Cu3InO2 (No. 166); revPBE; mean density of states in a window of roughly ±0.4 eV centred on EF: 0.110 states/eV per atom
ordered W0.5Mo0.5 (001) surface (No. 74), film 17.8 angstroms in thickness; LDA (VWN) (remark: doubtful: it includes the strain energy of another functional's geometry); E_surf: 3.44 J/m^2